[r²SCAN+rVV10 shifted to the HSE06 gap] Br₄PtRb₂ (space group I4/mmm, #139): onset of direct absorption at 1 per μm = 4.44 eV, theoretical onset above band gap = 1.40 eV, onset of direct absorption at 10 per μm = 4.77 eV, direct absorption at 589 nm = 0.00 per μm, efficiency of an ideal solar cell 0.5 μm thick by direct absorption = 0.5 %
[r²SCAN+rVV10 shifted to the HSE06 gap] AlCuP₂S₆ (space group R3, #146): onset of direct absorption at 1 per μm = 3.39 eV, theoretical onset above band gap = 0.15 eV, onset of direct absorption at 10 per μm = 3.87 eV, direct absorption at 589 nm = 0.00 per μm, efficiency of an ideal solar cell 0.5 μm thick by direct absorption = 1.6 %
[r²SCAN+U shifted to the HSE06 gap] NaMo(SO4)2 (space group P-3): onset of direct absorption at 1 per μm = 4.81 eV, theoretical onset above band gap = 0.84 eV, onset of direct absorption at 10 per μm = 5.24 eV, direct absorption at 589 nm = 0.00 per μm, efficiency of an ideal solar cell 0.5 μm thick by direct absorption = 0.0 %
[r²SCAN+rVV10 shifted to the HSE06 gap] Cl₆HgTl₂Zr (space group R3, #146): onset of direct absorption at 1 per μm = 3.75 eV, theoretical onset above band gap = 0.02 eV, onset of direct absorption at 10 per μm = 3.83 eV, direct absorption at 589 nm = 0.00 per μm, efficiency of an ideal solar cell 0.5 μm thick by direct absorption = 0.4 %
[r²SCAN+U shifted to the HSE06 gap] F₄MnNa₂ (space group Pbam, #55): onset of direct absorption at 1 per μm = 5.86 eV, theoretical onset above band gap = 1.04 eV, onset of direct absorption at 10 per μm = 8.38 eV, direct absorption at 589 nm = 0.00 per μm, efficiency of an ideal solar cell 0.5 μm thick by direct absorption = 0.0 %
[r²SCAN shifted to the HSE06 gap] langasite-type lanthanum gallium germanate: onset of direct absorption at 1 per μm = 5.34 eV, theoretical onset above band gap = 0.11 eV, onset of direct absorption at 10 per μm = 5.95 eV, direct absorption at 589 nm = 0.00 per μm, efficiency of an ideal solar cell 0.5 μm thick by direct absorption = 0.0 %
[r²SCAN+U shifted to the HSE06 gap] orthorhombic CrVO4 (space group Cmcm): onset of direct absorption at 1 per μm = 4.06 eV, theoretical onset above band gap = 0.29 eV, onset of direct absorption at 10 per μm = 4.12 eV, direct absorption at 589 nm = 0.00 per μm, efficiency of an ideal solar cell 0.5 μm thick by direct absorption = 0.0 %
[r²SCAN shifted to the HSE06 gap] BiFO₂Sr (space group P2₁/m, #11): onset of direct absorption at 1 per μm = 4.26 eV, theoretical onset above band gap = 0.50 eV, onset of direct absorption at 10 per μm = 4.30 eV, direct absorption at 589 nm = 0.00 per μm, efficiency of an ideal solar cell 0.5 μm thick by direct absorption = 0.0 %
[r²SCAN+U shifted to the HSE06 gap] Ba2Co(SeO3)2Cl2 (space group Pnnm): onset of direct absorption at 1 per μm = 5.24 eV, theoretical onset above band gap = 0.39 eV, onset of direct absorption at 10 per μm = 5.96 eV, direct absorption at 589 nm = 0.00 per μm, efficiency of an ideal solar cell 0.5 μm thick by direct absorption = 0.0 %
[r²SCAN shifted to the HSE06 gap] monoclinic AlGaO₃ (space group C2/m, #12): onset of direct absorption at 1 per μm = 5.26 eV, theoretical onset above band gap = 0.12 eV, onset of direct absorption at 10 per μm = 6.15 eV, direct absorption at 589 nm = 0.00 per μm, efficiency of an ideal solar cell 0.5 μm thick by direct absorption = 0.0 %
[r²SCAN shifted to the HSE06 gap] AlK₂O₄Sc (space group I4̄, #82): onset of direct absorption at 1 per μm = 6.58 eV, theoretical onset above band gap = 1.12 eV, onset of direct absorption at 10 per μm = 7.02 eV, direct absorption at 589 nm = 0.00 per μm, efficiency of an ideal solar cell 0.5 μm thick by direct absorption = 0.0 %
[r²SCAN+rVV10 shifted to the HSE06 gap] C₁₇H₁₅NO₄ (space group P1, #1): onset of direct absorption at 1 per μm = 3.52 eV, theoretical onset above band gap = 0.02 eV, onset of direct absorption at 10 per μm = 3.57 eV, direct absorption at 589 nm = 0.00 per μm, efficiency of an ideal solar cell 0.5 μm thick by direct absorption = 1.2 %
[r²SCAN shifted to the HSE06 gap] K₂O₁₂Se₄Zn₃ (space group C2/c, #15): onset of direct absorption at 1 per μm = 5.72 eV, theoretical onset above band gap = 0.03 eV, onset of direct absorption at 10 per μm = 5.96 eV, direct absorption at 589 nm = 0.00 per μm, efficiency of an ideal solar cell 0.5 μm thick by direct absorption = 0.0 %
[r²SCAN+rVV10 shifted to the HSE06 gap] BaIn₂Se₄ (space group Cccm, #66): onset of direct absorption at 1 per μm = 2.87 eV, theoretical onset above band gap = 0.05 eV, onset of direct absorption at 10 per μm = 3.43 eV, direct absorption at 589 nm = 0.00 per μm, efficiency of an ideal solar cell 0.5 μm thick by direct absorption = 5.9 %
[r²SCAN shifted to the HSE06 gap] Ba₉La₃Mg₅Nb₇O₃₆ (space group Pmm2, #25): onset of direct absorption at 1 per μm = 4.43 eV, theoretical onset above band gap = 0.47 eV, onset of direct absorption at 10 per μm = 4.95 eV, direct absorption at 589 nm = 0.00 per μm, efficiency of an ideal solar cell 0.5 μm thick by direct absorption = 0.0 %
[r²SCAN+rVV10 shifted to the HSE06 gap] CsLaHgS3 (space group Cmcm): onset of direct absorption at 1 per μm = 3.01 eV, theoretical onset above band gap = 0.06 eV, onset of direct absorption at 10 per μm = 3.74 eV, direct absorption at 589 nm = 0.00 per μm, efficiency of an ideal solar cell 0.5 μm thick by direct absorption = 4.4 %
[r²SCAN+rVV10 shifted to the HSE06 gap] C₁₄H₁₂O₄S (space group Cc, #9): onset of direct absorption at 1 per μm = 3.56 eV, theoretical onset above band gap = 0.03 eV, onset of direct absorption at 10 per μm = 3.59 eV, direct absorption at 589 nm = 0.00 per μm, efficiency of an ideal solar cell 0.5 μm thick by direct absorption = 1.0 %
[r²SCAN shifted to the HSE06 gap] B₆BrCs₃H₁₂S₄ (space group P6₃mc, #186): onset of direct absorption at 1 per μm = 6.08 eV, theoretical onset above band gap = 0.06 eV, onset of direct absorption at 10 per μm = 6.20 eV, direct absorption at 589 nm = 0.00 per μm, efficiency of an ideal solar cell 0.5 μm thick by direct absorption = 0.0 %
[r²SCAN shifted to the HSE06 gap] Bi₂CaO₆Sn (space group R3, #146): onset of direct absorption at 1 per μm = 4.32 eV, theoretical onset above band gap = 0.08 eV, onset of direct absorption at 10 per μm = 4.39 eV, direct absorption at 589 nm = 0.00 per μm, efficiency of an ideal solar cell 0.5 μm thick by direct absorption = 0.0 %
[r²SCAN+rVV10 shifted to the HSE06 gap] Cl₆CsCuTl (space group C2, #5): onset of direct absorption at 1 per μm = 3.33 eV, theoretical onset above band gap = 0.39 eV, onset of direct absorption at 10 per μm = 4.30 eV, direct absorption at 589 nm = 0.00 per μm, efficiency of an ideal solar cell 0.5 μm thick by direct absorption = 0.8 %
[r²SCAN shifted to the HSE06 gap] BCl₂H₄KZn (space group P2₁/m, #11): onset of direct absorption at 1 per μm = 6.53 eV, theoretical onset above band gap = 0.05 eV, onset of direct absorption at 10 per μm = 6.89 eV, direct absorption at 589 nm = 0.00 per μm, efficiency of an ideal solar cell 0.5 μm thick by direct absorption = 0.0 %
[r²SCAN shifted to the HSE06 gap + SOC] Cl₅K₂RbTl₂ (space group Immm, #71): onset of direct absorption at 1 per μm = 3.89 eV, theoretical onset above band gap = 0.00 eV, onset of direct absorption at 10 per μm = 4.42 eV, direct absorption at 589 nm = 0.00 per μm, efficiency of an ideal solar cell 0.5 μm thick by direct absorption = 0.1 %
[r²SCAN shifted to the HSE06 gap] aluminium oxide (space group Pnnm, #58): onset of direct absorption at 1 per μm = 5.39 eV, theoretical onset above band gap = 0.18 eV, onset of direct absorption at 10 per μm = 7.75 eV, direct absorption at 589 nm = 0.00 per μm, efficiency of an ideal solar cell 0.5 μm thick by direct absorption = 0.0 %
[r²SCAN shifted to the HSE06 gap] B₄GaNa₃O₉ (space group P2₁/m, #11): onset of direct absorption at 1 per μm = 6.87 eV, theoretical onset above band gap = 0.50 eV, onset of direct absorption at 10 per μm = 7.67 eV, direct absorption at 589 nm = 0.00 per μm, efficiency of an ideal solar cell 0.5 μm thick by direct absorption = 0.0 %
[r²SCAN+U shifted to the HSE06 gap] CrF₆In₂K (space group Pnnm, #58): onset of direct absorption at 1 per μm = 4.01 eV, theoretical onset above band gap = 0.31 eV, onset of direct absorption at 10 per μm = 4.89 eV, direct absorption at 589 nm = 0.00 per μm, efficiency of an ideal solar cell 0.5 μm thick by direct absorption = 0.0 %
[r²SCAN+rVV10 shifted to the HSE06 gap] Ba₂S₇Si₂Zn (space group C2/c, #15): onset of direct absorption at 1 per μm = 4.31 eV, theoretical onset above band gap = 0.41 eV, onset of direct absorption at 10 per μm = 4.72 eV, direct absorption at 589 nm = 0.00 per μm, efficiency of an ideal solar cell 0.5 μm thick by direct absorption = 0.0 %
[r²SCAN+rVV10 shifted to the HSE06 gap] Ho₂O₁₃Te₅ (space group P1̄, #2) (remark: 4f levels left out): onset of direct absorption at 1 per μm = 4.28 eV, theoretical onset above band gap = 0.11 eV, onset of direct absorption at 10 per μm = 4.47 eV, direct absorption at 589 nm = 0.00 per μm, efficiency of an ideal solar cell 0.5 μm thick by direct absorption = 0.0 %
[r²SCAN+rVV10 shifted to the HSE06 gap] AgI₄In (space group I4̄, #82): onset of direct absorption at 1 per μm = 2.85 eV, theoretical onset above band gap = 0.03 eV, onset of direct absorption at 10 per μm = 3.32 eV, direct absorption at 589 nm = 0.00 per μm, efficiency of an ideal solar cell 0.5 μm thick by direct absorption = 6.4 %
[r²SCAN shifted to the HSE06 gap] BLaS₃ (space group Pna2₁, #33): onset of direct absorption at 1 per μm = 3.50 eV, theoretical onset above band gap = 0.03 eV, onset of direct absorption at 10 per μm = 3.87 eV, direct absorption at 589 nm = 0.00 per μm, efficiency of an ideal solar cell 0.5 μm thick by direct absorption = 1.3 %
[r²SCAN+rVV10 shifted to the HSE06 gap] C14H10N2O (space group P21): onset of direct absorption at 1 per μm = 2.97 eV, theoretical onset above band gap = 0.02 eV, onset of direct absorption at 10 per μm = 2.98 eV, direct absorption at 589 nm = 0.00 per μm, efficiency of an ideal solar cell 0.5 μm thick by direct absorption = 4.9 %
[r²SCAN+rVV10 shifted to the HSE06 gap] P₂Pt₃S₈ (space group P3̄m1, #164): onset of direct absorption at 1 per μm = 2.99 eV, theoretical onset above band gap = 0.12 eV, onset of direct absorption at 10 per μm = 3.48 eV, direct absorption at 589 nm = 0.00 per μm, efficiency of an ideal solar cell 0.5 μm thick by direct absorption = 4.2 %
[r²SCAN shifted to the HSE06 gap] CdF₆Na₂Pd (space group P2₁/c, #14): onset of direct absorption at 1 per μm = 3.88 eV, theoretical onset above band gap = 0.01 eV, onset of direct absorption at 10 per μm = 5.67 eV, direct absorption at 589 nm = 0.00 per μm, efficiency of an ideal solar cell 0.5 μm thick by direct absorption = 0.1 %